With transition-state theory on HSE06-D3(BJ)//r²SCAN+rVV10, we obtain for the reaction O-H* + SiH3(NiPr2) → O-SiH3* + HNiPr2 (first ligand exchange) on hydroxylated β-Ga2O3(010), with 5.8 terminal OH and 5.8 bridging OH per nm² (1.37 nm² cell) (remark: r2SCAN+rVV10 missed its lab check on barriers; other bonds change too) a base-10 logarithm of the forward reaction rate constant (s⁻¹) from the adsorbed complex at 100 °C of 5.0, a base-10 logarithm of the forward reaction rate constant (s⁻¹) from the adsorbed complex at 200 °C of 6.3, a base-10 logarithm of the forward reaction rate constant (s⁻¹) from the adsorbed complex at 300 °C of 7.2 and a base-10 logarithm of the forward reaction rate constant (s⁻¹) from the adsorbed complex at 400 °C of 7.8. With optB86b-vdW, we obtain for a bilayer of H-MoSeTe (Te-Mo-Se from the bottom) on H-MoSeTe (Se-Mo-Te from the bottom) midway between AbA BaB and AbA CbC stacking (site order: bottom to top, uppercase = anion) (remark: not checked against measurements; sensitive to the choice of valence shells) an energy measured from that of the AbA BaB registry of 40.88 meV per unit cell and a vertical separation between the closest atomic planes of neighboring layers of 3.707 Å. Calculations on a rhenium-for-ruthenium substitution in RuSi (ruthenium monosilicide) (Pm-3m, cubic) (Δμi ≤ 0 and vacancy E_f ≥ 0 as the only bounds on the rich limits, no limits from other compounds) with r2SCAN (remark: not checked against measurements) yield a Re impurity formation energy in the Ru-rich limit, referenced to bulk Re of -0.35 eV and a Re impurity formation energy in the Si-rich limit, referenced to bulk Re of -0.62 eV. With binary-encounter-Bethe (BEB) theory on G0W0 levels//ωB97X-D3(BJ), we obtain for gaseous TaF5(AsH3) (name: (arsine)pentafluorotantalum) (remark: not checked against measurements) a total electron-impact ionization cross section at 12 eV of 0.00740 Å², a total electron-impact ionization cross section at 15 eV of 0.346 Å², a total electron-impact ionization cross section at 20 eV of 2.84 Å², a total electron-impact ionization cross section at 30 eV of 7.32 Å², a total electron-impact ionization cross section at 50 eV of 11.7 Å² and a total electron-impact ionization cross section at 70 eV of 13.4 Å². Calculations on an N dangling-bond site backed by two Si with H added, close to the Si3N4/polar-GaN interfaces (3.4 Å from the N-face GaN (000-1) interface (interface 2) into the amorphous Si3N4) with HISS (remark: one site in one model; shallow levels aren't counted; a lower structure may be missing; a form with H as a separate proton is probably lower) yield a lowest-energy charge state over the entire GaN bandgap of 0.00 e. Calculations on the phosphorus recoil atom in GaP (gallium(III) phosphide) (F-43m, cubic) (single 13.1 eV recoil event, 4 Ga nearest neighbours, 144-atom supercell at 0 K, initial velocity ~3° from [100] and 52° from the vector to one of those neighbours, aimed to miss the Ga atom 4.2 Å ahead by 1.8 Å) with r²SCAN molecular dynamics yield a recoil atom kinetic energy after 40.29 fs of 2.83 eV, a recoil atom kinetic energy after 57.7 fs of 0.63 eV, a recoil atom kinetic energy after 89.01 fs of 0.37 eV, a recoil atom kinetic energy after 130.75 fs of 0.18 eV, a recoil atom kinetic energy after 193.36 fs of 0.06 eV and a recoil atom kinetic energy after 292.49 fs of 0.01 eV. Calculations on interstitial O in HfZrO4 (Pc) (net spin 0 μB at charge +2 and 1 μB at charge +1, in a metastable form at charge +2) with DD-r²SCAN (remark: one charge is never the lowest (negative U); one vibration describes it poorly; from an extrapolated curve; such values missed their lab check) yield a HR factor, q = +2, starting at the q = +1 geometry of 25. With RPBE at r²SCAN's lattice, we obtain for a pair made of interstitial nitrogen and a silicon-for-aluminum substitution in w-aluminum nitride (charge +1, Cs symmetry, local vibrational mode: the 2nd highest of 2, mostly of atoms other than the defect's N and Si, in a phonon gap) (remark: its lab check passed, but had no case like this) a vibrational frequency in the harmonic approximation of 600 1/cm. With PBEsol on r²SCAN+rVV10 geometries, we obtain for a t-HfO2 (101) slab in vacuum (P42/nmc, 8 cation layers) (Miller indices referred to a 3.6 × 3.6 × 5.2 Å cell, 4 H2O adsorbed per 45 Å² surface cell on each side) (remark: not checked against measurements; it may have no barrier to the lower form; only metastable) an excess energy over the bulk monoclinic (P21/c) polymorph and free H2O molecules at 0 K of 75.3 meV per cation. Calculations on trisilylamine adsorbed on bare Ti(0001) (coverage 0.84 per nm², reacted: split into Si3NH3 (on Ti) and 6 × H (on Ti), 6 Si-H bonds opened) with r²SCAN+rVV10 (remark: may include a change of the slab's magnetic state; the slab's magnetism is unchecked; the slab's magnetism is probably much exaggerated) yield a nonlocal dispersion component of E_ads of -0.69 eV. Calculations on the reaction AlH3(N(CH3)3)* → AlH3* + N(CH3)3* on Al-terminated θ-CuAl2(001) precovered with 21.9 Cu per nm² (1.46 nm² cell) with optB88-vdW//rev-vdW-DF2 (remark: the same calculation in rev-vdW-DF2 missed its lab check on clean surfaces' barriers; the surface itself rearranges; the layer rearranges into a lower form than its reference; an adsorbed state may be short-lived; it may split as it lands; the layer has a lower arrangement that the search missed; counts from the reactant's rearranged layer; the layer is metastable) yield a transition-state energy relative to the adsorbed reactant of 0.72 eV. Calculations on the ZrCl4 adsorption complex on clean Re(0001) (0.95 intact molecules per nm²) with r²SCAN+rVV10 yield a minimum Zr-Re distance between adsorbate Zr and surface Re of 2.69 Å, a minimum Cl-Re distance between adsorbate Cl and surface Re of 2.60 Å and a largest-magnitude change in Zr-Cl bond length on adsorption (signed) of 0.237 Å. With r2SCAN, we obtain for an O atom (bonded to 2 Ga and 1 Zn; 2.56 Å from the defect) at an O vacancy with one H 2.8 Å away (charge -1; as H on metal; the missing O was bonded to 2 Ga and 1 Zn; the metals nearest to the vacant site are Ga at 1.5 Å, Ga at 1.5 Å, Zn at 2.6 Å, Ga at 3.5 Å and Zn at 3.5 Å) in amorphous Ga-Zn oxide (Ga:Zn = 2:1) (remark: not checked against measurements; a learned potential made the glass; metals trap two of the electrons; without the cell's charged background, about 0.2 eV higher per unit of positive charge; with the core hole its sign may differ) an initial-state contribution to the O 1s binding energy shift from the average over O atoms in the defect-free film of -0.14 eV and an initial-state O 1s core-level binding energy shift relative to the same atom in the defect-free structure of -0.58 eV. With r2SCAN, we obtain for P at a vacancy trap on the Si sublattice of Ni3Si (trinickel silicide) (Pm-3m, cubic) (remark: not checked against measurements; the small cell strains the interstitial, raising its energy) a log10 of the vacancy-to-host-atom ratio at which half of the phosphorus is trapped at 100 °C of -81.7, a log10 of the vacancy-to-host-atom ratio at which half of the phosphorus is trapped at 400 °C of -45.3 and a log10 of the vacancy-to-host-atom ratio at which half of the phosphorus is trapped at 800 °C of -28.5. With DD-PBE0 on r²SCAN geometries, we obtain for an added Ni atom in a-La2Hf2O7 (defect charge -1, EF at mid-gap, mean over cells (lowest-energy site in each)) (remark: not checked against measurements; a learned potential made the glass; charge or spin leaves the guest in some cells) a solution energy referenced to the isolated Ni atom of -0.21 eV. Calculations on Ni at the Ir(111)/β-Si3N4(0001) coincidence interface (one solute atom per 1.60 nm², with Si3N4 strained 3.2% and 3.2% to fit a 25:3 surface-cell match at 30° rotation) with r2SCAN (remark: not checked against measurements; an idealized interface, with no sites tried inside the Si3N4; the fracture surfaces are metastable; includes a transfer of charge that parted faces wouldn't have) yield a free-surface segregation energy of a substitutional solute in bulk iridium, segregated to the Si3N4 fracture surface (negative if bound) of 0.33 eV. Calculations on a Zr atom (bonded to 4 Cl, and to 2 F of the surface) of intact adsorbed ZrCl4 on 2×1-reconstructed Si(100) slab with both atoms of every dimer singly F-terminated (at a coverage of 0.85/nm²) with PBEsol ΔSCF on r²SCAN+rVV10 geometries (remark: its lab check passed, but had no case like this; its calibration, in a metal, may not carry over; at best metastable, as a reacted form is lower; less sure, as electrons probably drifted into a level that the hole pulls down; less sure for a transition metal in a compound) yield a Zr 3d5/2 core-level binding energy (CLBE, from the surface's pre-adsorption vacuum level, aligned to one measured peak) of 187.92 eV. Calculations on a carbon-for-oxygen substitution in monoclinic zirconium dioxide (1×10²⁰ defects per cm³ of charge -2 on 3-coordinated O sites, excluding scattering by free carriers, axes a, b, c in order of increasing length) with r²SCAN + T-matrix and Boltzmann transport (remark: this method missed its lab check on dopants that give free carriers; the defect's scattering is probably a little low; the host's anharmonic force constants fit less well than usual) yield a lattice thermal conductivity κ_lat in the [100] direction at 300 K of 9.38 W/(m K), a lattice thermal conductivity along the b axis at 300 K of 10.9 W/(m K) and a phonon thermal conductivity normal to the (001) plane at 300 K of 8.27 W/(m K). With optB88-vdW on rev-vdW-DF2 geometries, we obtain for an ordered monolayer of the thiol C6H6S (R-SH → RS* + ½ H2, R = phenyl) on bare WC(0001), ending in W (molecular coverage 3.9 nm⁻², 2 per periodic cell) (remark: not checked against measurements; a ring has leant over, and binds through its carbons) a per-molecule reaction energy ΔEr (from the uncoated surface and gaseous reactant, ΔEr < 0 favorable) of -2.93 eV. Calculations on an In atom (bonded to 4 O and 1 H; to 4 O without the defect; 2.03 Å from the defect) at an O vacancy holding one H (charge -1; as H on metal; the missing O was bonded to 2 In and 2 Zn; nearest metals In at 1.7 Å, In at 2.1 Å, Zn at 2.3 Å, Zn at 2.3 Å and In at 3.2 Å) in amorphous In-Ga-Zn oxide (In:Ga:Zn = 4:2:3) with r2SCAN (remark: not checked against measurements; a learned potential made the glass; metals trap two of the electrons, and in HSE06 such forms are almost never as stable as charge +1; without the cell's charged background, about 0.2 eV higher per unit of positive charge; with the core hole its sign may differ) yield an initial-state contribution to the In 1s binding energy shift from the average over In atoms in the defect-free film of -0.42 eV and an initial-state In 1s core-level binding energy shift relative to the same atom in the defect-free structure of -0.14 eV. With RPBE//rev-vdW-DF2, we obtain for the reaction HCHO* → CH2* + O* on Mo(110) precovered with 2.3 (EtCp) per nm² (1.75 nm² cell) a transition-state energy relative to the adsorbed reactant of 0.50 eV and a reverse barrier referenced to the products adsorbed separately of 1.63 eV. Calculations on a Zn atom (bonded to 5 O; 3.94 Å from the defect) at interstitial H (charge -1; as H on metal; nearest metals Ga at 1.6 Å, In at 2.0 Å, In at 3.1 Å, In at 3.3 Å and In at 3.4 Å) in amorphous In-Ga-Zn-O (In:Ga:Zn = 4:1:1) with LAK on r²SCAN geometries (remark: such values missed their lab check; a learned potential made the glass; usually not the lowest form at this charge; includes a lasting rearrangement of the glass) yield a ⁶⁷Zn quadrupole coupling constant (C_Q) of 16.6 MHz. Calculations on a bilayer of WSiGeN4 (N-Si-N-W-N-Ge-N from the bottom) on WSi2N4 in AbBcBbA BaAcAaB stacking (registry given bottom first, anions in caps, strained to a shared lattice constant a) with HSE06-D3(BJ) on r²SCAN+rVV10 geometries (remark: not checked against measurements) yield a ΔV (top vacuum − bottom vacuum) of -558.4 mV. Calculations on an ordered monolayer of the alcohol C10H5F17O (R-OH → RO* + ½ H2, R = 1H,1H,2H,2H-perfluorodecyl) on bare Cu(111) surface (molecular coverage 3.64 nm⁻², 2 per periodic cell) with optB88-vdW on rev-vdW-DF2 geometries (remark: this kind of calculation missed its lab check; such changes were mostly too negative; noisy by about 0.05 eV) yield a work function change upon coating of 0.78 eV. Calculations on an O atom (bonded to 4 In; 2.78 Å from the defect) at an O vacancy holding one H (charge +1; as H on metal; the missing O was bonded to 4 In; nearest metals In at 2.3 Å, In at 2.4 Å, In at 2.5 Å, In at 2.6 Å and In at 3.5 Å) in non-crystalline In2O3 with HSE06 on r²SCAN geometries (remark: such values missed their lab check; a learned potential made the glass) yield a ¹⁷O C_Q of 2.95 MHz. With HSE06, we obtain for a platinum-for-silicon substitution in 4H-silicon carbide (P6_3mc, hexagonal) (4H polytype, charge 0, spin 1, on the hexagonal site of Si, about Cs symmetry, nucleus: C with 3 Si at 1.85 to 1.86 Å and 1 Pt at 2.06 Å, 2.06 Å from the atom with the most spin) (remark: the ground state is unsure) a ¹³C hyperfine A-tensor eigenvalue closest to zero of 4.13 MHz, a principal ¹³C hyperfine coupling constant of intermediate magnitude of 8.22 MHz, a ¹³C hyperfine tensor eigenvalue with the largest absolute value of 38.2 MHz and a core contribution to A_iso(¹³C) of -13.9 MHz. Calculations on ordered Mn-for-W substitution (1 per 16 W sites) in W (tungsten) (Im-3m, cubic) (charge-neutral W15Mn cell with Pm-3m symmetry, uniaxial tensile loading along [100], all other stress components relaxed to zero) with r2SCAN yield a total magnetic moment of the 16-atom cell at a tensile strain of 0% of 2.77 μ_B, a total magnetic moment of the 16-atom cell at a tensile strain of 1% of 2.78 μ_B, a total magnetic moment of the 16-atom cell at a tensile strain of 2.5% of 2.82 μ_B, a total magnetic moment of the 16-atom cell at a tensile strain of 5% of 2.8 μ_B, a total magnetic moment of the 16-atom cell at a tensile strain of 7.5% of 2.74 μ_B and a total magnetic moment of the 16-atom cell at a tensile strain of 10% of 2.73 μ_B. Calculations on the gas-phase dissociation V(NtBu)Cl3⁻ → V(NtBu)Cl2⁻ + Cl with ωB97M-V//ωB97X-D3(BJ) (remark: not checked against measurements; the double hybrid and the other functionals disagree) yield a reaction energy for dissociation at 0 K of 3.92 eV. With DD-PBE0 on HSE06 geometries, we obtain for a pair made of substitutional sulfur and substitutional magnesium in C (carbon) (Fd-3m, cubic) (charge +1, spin 1/2, about C3v symmetry, nucleus: S with 3 C at 1.75 Å and 1 Mg at 2.16 Å, part of the defect, 2.52 Å from the atom with the most spin) a ³³S nuclear quadrupole coupling constant of 19.7 MHz and a N↑ − N↓ in the atom's Voronoi cell of 0.103 electrons. Calculations on the reaction Pt(acac)2(g) + 3/4 Zn(C2H5)2(g) → Pt(s) + 3/4 Zn(g) + 7/4 Hacac(g) + 15/8 C2H4(g) + 1/2 CO(g) (Hacac: acetylacetone (enol), acac: acetylacetonate) with CCSD(T) with measured sublimation enthalpies yield a 298 K reaction enthalpy of 0.53 eV. Calculations on platinum at the coincidence-lattice interface of molybdenum (110) with the titanium-terminated (111) face of TiN (one solute atom per 0.98 nm², with TiN strained 0.2% and -2.7% to fit a 14:13 surface-cell match at 0.8° rotation) with r2SCAN (remark: not checked against measurements; an idealized interface, with no sites tried inside the TiN) yield a free-surface segregation energy of a substitutional solute in bulk molybdenum, segregated to the TiN fracture surface (negative if bound) of -1.45 eV. With rev-vdW-DF2, we obtain for H2O2 adsorbed on Ir(111) precovered with 7.8 CO per nm² (1.03 nm² cell) (remark: this method missed its lab check on clean surfaces) an E_ads (negative if bound) of -0.38 eV.